DFT results

* ZB InP, substitutional Te impurity at the P site (Te_{P}), charge state +1: HSE06 on-site force constant of Te (in any direction) 7.7 eV/Å²